DFT-PBEsol gives ordered Al0.25Ga0.75N (space group P3m1) ([11-20] axis strained uniaxially by -2.25%) an average electron effective mass of 0.21 m_e. DFT-PBE predicts that Li2AgAuPd2O4 (space group Pmm2) (+1% biaxial strain in the (100) plane) (remark: doubtful: the gap is so narrow that the bands may be inverted) has an average electron effective mass of 0.76 m_e. optB88-vdW predicts that Al3Sb2As (space group I-4m2) has an average electron effective mass of 0.10 m_e. DFT-PBE gives InGaAl2N4 (space group Pm) ((010) plane strained biaxially by +2.25%) an average electron effective mass of 0.18 m_e. rev-vdW-DF2 predicts that ScSbSe2Te (space group P2/m) has an average electron effective mass of 0.39 m_e. DFT-PBE predicts that ordered Sc0.625Al0.375N (space group Pm) (remark: doubtful) has an average electron effective mass of 0.31 m_e. r2SCAN+rVV10 gives beta-Si3N4 (space group P63/m) an average electron effective mass of 0.49 m_e. Experimentally, Si3N4 (amorphous) has an electron mass of 0.5 m_e (film, approximate value). PW91 gives a two-dimensional (2D) nanosheet of ordered Mo0.5W0.5S2 an average electron effective mass of 0.40 m_e. DFT-PBE predicts that SnGe3Si2N8 (space group Pm) has an average electron effective mass of 0.29 m_e. DFT (LDA) predicts that PbSnO3 (space group P4mm) has an average electron effective mass of 0.25 m_e. DFT-r2SCAN predicts that Nb2O5 (space group Cmmm) (+1% uniaxial strain along [001]) (remark: doubtful) has an average electron effective mass of 0.42 m_e. Experimentally, Nb2O5 (α) has an electron mass of 4 m_e (oxygen-deficient, n-type, Seebeck effect). DFT-PBEsol gives KBaTiNbO6 (space group F-43m) an average electron effective mass of 0.47 m_e.